transition-state theory on r2SCAN+rVV10 run on Ru (0001), bare, reaction TiCl4 → TiCl4* (between the inhibitors) at a full inhibitor layer of butanethiol (bound by BuSH → C4H9S* + ½ H2; 5.7 per nm²), less one molecule per cell,, 1.57 nm² slab cell, gas phase at 10 Pa (remark: not checked against measurements; each molecule is taken to wait as the bound ion; from a constrained structure, not a true saddle; the adsorbed precursor is ionized, so this holds only at about one per cell; the inhibitors move aside, over an unknown barrier; the top may be a constrained point on the way into the layer; with estimated vibrations) finished: log10 of the net rate per site in s⁻¹, ignoring competing reactions (150 °C) = 2.1, log10 of the net rate per site in s⁻¹, ignoring competing reactions (250 °C) = 1.8, log10 of the net rate per site in s⁻¹, ignoring competing reactions (350 °C) = 1.5